Calculated properties

| Compound | Space group | Functional | Result |
|---|---|---|---|
| YBi(AsO4)2 | I-4m2 | r2SCAN | B/G 2.73; longitudinal sound velocity 5.77 km/s; transverse sound velocity 2.86 km/s; average speed of sound 3.21 km/s; Debye temperature 400 K; minimum phonon thermal conductivity 1.1 W m-1 K-1 |
| SrAu2InAl | P4/nmm | r2SCAN | ρλ along the worst axis 32.6 ×10⁻¹⁶ Ω m² |
| Y6Se3S2 | R-3m | r2SCAN+rVV10 | hyperbolic window width 0.00 eV; mean imaginary dielectric constant ε₂ due to interband transitions at wavelengths of 800 to 2500 nm 37 |
| Sc4GeCl6 | Pbam | r2SCAN+rVV10 | electron occupation of the 3p subshell per chlorine atom 5.5; barycentre of the filled part of the Cl 3p band referenced to the Fermi energy -5.92 eV |
| MgLaRbS3 | Cmcm | r2SCAN+rVV10 | hole effective mass along [100] 1.3 m_e; m*_h,∥c 6.5 m_e; hole eff. mass (b direction) 6.8 m_e |
| CuCmO2 | R-3m | r2SCAN | net magnetisation 0.00 μB per formula unit |
| Ga3Cu2La2 | Cmcm | r2SCAN | color coordinate L* 77; a* (CIELAB colour) 0.00; b* (CIELAB color) 0.00; chroma C* 0.00 |
| Cr3Zn2MgO8 | R-3m | r2SCAN+U | Cr–O nearest-neighbor distance 1.95 Å; Zn–O nearest-neighbor distance 1.96 Å; Mg–O nearest-neighbor distance 2.05 Å |
| CoNi2IrAl4 | R-3m | r2SCAN | Co-projected spin moment magnitude from a calculation with spin-orbit coupling 1.22 μ_B; Ni-projected spin moment magnitude from a calculation with spin-orbit coupling 0.39 μ_B; net μ_spin (SOC) 1.97 μB per formula unit |
| K2Mn(CO3)2 | R-3m | HSE06 | calculated minimum direct band gap 5.32 eV |
| BaCaGa2 | Pnma | r2SCAN | electric field gradient (EFG) V_zz at barium nuclei 6.41 ×10²¹ V/m²; quadrupole asymmetry parameter for barium 0.69; Ba quadrupolar coupling magnitude 36.6 MHz; highest ν_NQR(Ba) 19.7 MHz; electric field gradient (EFG) V_zz at calcium nuclei 3.25 ×10²¹ V/m²; quadrupole asymmetry parameter for calcium 0.75 |
| Sr2Ag3AuZn4 | P-4m2 | r2SCAN | electric field gradient (EFG) V_zz at strontium nuclei 0.40 ×10²¹ V/m²; quadrupole asymmetry parameter for strontium 0.90; Sr quadrupolar coupling magnitude 2.95 MHz; highest ν_NQR(Sr) 0.457 MHz |
| BiSrBaAt | R3m | r2SCAN shifted to the HSE06 gap with spin–orbit coupling | long-wavelength limit of the optical refractive index n_∞ 2.76; ε_∞ 7.64; 589 nm refractive index 2.92; long-wavelength birefringence 0.046; birefringence at 589 nm 0.437; direct optical absorption onset E_onset at 1 μm⁻¹ 1.12 eV |
| In4RuSc5 | P4/mmm | r2SCAN | average Bader volume per Sc atom 12.9 Å3; average Bader volume per Ru atom 25.6 Å3; average Bader volume per In atom 30.5 Å3 |
| Ga2Te2S | Cc | r2SCAN+rVV10 | electric field gradient (EFG) V_zz at sulfur nuclei -14.1 ×10²¹ V/m²; quadrupole asymmetry parameter for sulfur 0.59; S quadrupolar coupling magnitude 23.7 MHz; highest ν_NQR(S) 12.5 MHz |
| CoSc4 | I41/amd | r2SCAN | rigidity modulus 26.6 GPa; Young's modulus (Y) 70.0 GPa; Poisson's ratio ν 0.32; mass per unit volume 3.59 g/cc; bulk modulus under hydrostatic loading 64.0 GPa; universal anisotropy index A^U 0.10 |